Simulation summary

olivine-type Mg2S4Si (#62); r²SCAN; volume 20 Å³/atom
MnS5Zn4 (#156); r2SCAN+rVV10; bulk modulus 77 GPa
MoNTa (#129); LDA; bulk modulus 345 GPa
CuNi3O (#221); r²SCAN; shear modulus 61 GPa; Young's modulus 165 GPa
Au8Mn (#139), (110) slab; r²SCAN; adsorption energy of H by r2SCAN 0.11 eV; adsorption energy of N by r2SCAN 2.38 eV; adsorption energy of H less that of N by r2SCAN -2.269 eV
BaGa3LaO7 (#35); r²SCAN; net moment 0.0 μB/atom
BaBr3Cu (#62); r2SCAN+rVV10; energy of formation -1.6 eV/atom
BReTi (#63); r2SCAN+rVV10; density 11.65 g/cm³; energy above competing phases 4 meV/atom; cohesive energy 7.18 eV/atom; states at Fermi level 0.28 per eV per atom
ordered Mg0.8Cd0.2Se (#156), substitutional Li on the Mg site (LiMg); the study of a defect (r2SCAN+rVV10, against HSE06's band edges, with one trapped carrier's self-interaction removed); defect's formation energy in mid-gap, under the growth that favours it 0.06 eV
Mn2Pd9Tl (#123); r²SCAN; energy of formation -0.3 eV/atom
GaGe2Ni3 (#191); r²SCAN; density 7.83 g/cm³; energy above competing phases 3 meV/atom; cohesive energy 4.39 eV/atom; states at Fermi level 0.35 per eV per atom
Rb3As (P63/mmc); r²SCAN; bulk modulus 12 GPa